Q: What does PET-OMAD-S (machine-learned potential) give for a (11-20) slab of Ag-Al compound Ag3Al (#166) (d_slab = 7.2 Å)?
A: The γ_surf is 1.18 J/m².

Q: What does PET-OMat-S (machine-learned potential) give for a (110) slab of Ni-Cu compound Ni4Cu (#87) (d_slab = 3.9 Å)?
A: The γ_surf is 2.56 J/m².

Task: estimate the DFT (PBEsol) result for the ordered Hg0.25Zn0.75S0.25Se0.75 (010) surface (#8) (d_slab = 6.0 Å).
Answer: γ_surf 0.38 J/m²

Q: What does MACE-MPA-0 (machine-learned potential) give for a (001) slab of tantalum tungsten germanide Ta2WGe6 (#21) (d_slab = 20.1 Å)?
A: The γ_surf is 1.36 J/m².

Task: estimate the HSEsol result for a (100) slab of Pd-Au-Ag compound Pd5Au4Ag2 (#2) (d_slab = 14.3 Å) (remark: doubtful: it includes the strain energy of another functional's geometry).
Answer: γ_surf 1.67 J/m²

Q: What does HSE06 hybrid DFT give for a (11-20) slab of copper tin antimonide CuSnSb (#156) (d_slab = 6.1 Å) (remark: doubtful: it includes the strain energy of another functional's geometry)?
A: The γ_surf is 0.37 J/m².

Q: What does SG4 give for the CdHg2S2Se (010) surface (#36) (d_slab = 3.6 Å) (remark: doubtful: it includes the strain energy of another functional's geometry)?
A: The γ_surf is 0.16 J/m².

Q: What does r2SCAN meta-GGA give for the (110) surface of WO2 (Fm-3m) (5.2 Å film)?
A: The γ_surf is 1.63 J/m².

Q: What does HISS+SOC give for the ordered PbS0.5Se0.5 (110) surface (#141) (d_slab = 10.6 Å) (remark: doubtful: it includes the strain energy of another functional's geometry)?
A: The γ_surf is 0.46 J/m².

Q: What does DFT (PBEsol) give for the (010) surface of Ta3W2C5 (Immm) (6.6 Å film)?
A: The γ_surf is 1.69 J/m².

Q: What does DFT (PBEsol) give for a (100) slab of barium gold phosphide Ba8Au2P (#12) (d_slab = 13.2 Å) (remark: doubtful: the cells may differ in a second way, such as a distortion that only some of them made, so their differences needn't come from the stated change)?
A: The γ_surf is 0.26 J/m².

Q: What does HSE06 hybrid DFT give for a (110) slab of Co-Zn-Ga compound Co4ZnGa3 (#123) (d_slab = 10.0 Å) (remark: doubtful: it includes the strain energy of another functional's geometry)?
A: The γ_surf is 2.02 J/m².

Q: What does r2SCAN+rVV10+SOC give for the (110) surface of SrPtAs (I41md) (13.6 Å film) (remark: doubtful: it includes the strain energy of another functional's geometry)?
A: The γ_surf is 1.02 J/m².

Q: What does HSE06 hybrid DFT give for a (100) slab of scandium zirconium tantalum oxide ScZrTaO6 (#102) (d_slab = 9.6 Å)?
A: The γ_surf is 1.16 J/m².

Q: What does PBEsol+D3(BJ) give for a (100) slab of lead gold iodide Pb2AuI7 (#2) (d_slab = 17.3 Å) (remark: doubtful: it includes the strain energy of another functional's geometry)?
A: The γ_surf is 0.34 J/m².

Task: estimate the HSE06 hybrid DFT result for a (110) slab of Mg-Y-Cu compound MgYCu2 (#225) (d_slab = 7.0 Å) (remark: doubtful: it includes the strain energy of another functional's geometry).
Answer: γ_surf 1.08 J/m²

Task: estimate the WC result for the (100) surface of PdAgO2 (C2/m) (17.2 Å film) (remark: doubtful: it includes the strain energy of another functional's geometry).
Answer: γ_surf 1.10 J/m²

Task: estimate the DFT (PBEsol) result for a (010) slab of tantalum niobium phosphide Ta2NbP (#63) (d_slab = 4.8 Å).
Answer: γ_surf 2.76 J/m²

Task: estimate the HSEsol result for the (100) surface of Zn2SnGeAs4 (I-4) (11.5 Å film) (remark: doubtful: it includes the strain energy of another functional's geometry).
Answer: γ_surf 0.97 J/m²

Q: What does r2SCAN meta-GGA give for a (001) slab of Y-Pt compound Y2Pt (#62) (d_slab = 8.7 Å)?
A: The γ_surf is 1.02 J/m².

Task: estimate the DFT (PBEsol) result for the (100) surface of SrBe2N2 (I4/mcm) (11.2 Å film).
Answer: γ_surf 2.27 J/m²

Q: What does PET-MAD-S 1.6 (machine-learned potential) give for a (110) slab of rubidium hafnium telluride Rb4HfTe4 (#121) (d_slab = 5.2 Å)?
A: The γ_surf is 0.25 J/m².

Task: estimate the r2SCAN meta-GGA result for a (010) slab of strontium indium aluminum silicide Sr3InAlSi2 (#44) (d_slab = 9.5 Å).
Answer: γ_surf 0.86 J/m²

Task: estimate the SevenNet-0 (machine-learned potential) result for the (11-20) surface of BaNiCu2 (R3m) (6.3 Å film).
Answer: γ_surf 0.80 J/m²